DFT results

ZrRuAg2 (#139) by HSE -> lowest optical phonon at the zone centre (negative if imaginary) 111.9 cm⁻¹